First-principles data

According to PBEsol, S1 Te3 Zn4 (space group Cm) (P1 order with 46% unlike pairs) has a density ρ of 5.525 g/cm3, an average nearest-neighbor distance of 2.462 Å, an a of 13.64 Å, a cell length b of 8.296 Å, a cell length c of 9.903 Å and a cell angle beta (conventional cell) of 133.5 °.
At the EAM (force field) level, Co1 Fe2 Ni4 Pd1 (space group Pmmm) (-0.75% uniaxial strain along [010]) shows a cell volume per atom of 12 Å3/atom.
According to PW91, Te (space group Pmma) (remark: doubtful: it includes the strain energy of another functional's geometry) has an E − E(C2/m) of 0.15 meV/atom.
According to r²SCAN, Nb1 O8 Ta1 Y2 (space group C2) has a hole eff. mass (directional harmonic avg.) of 1.825 mₑ.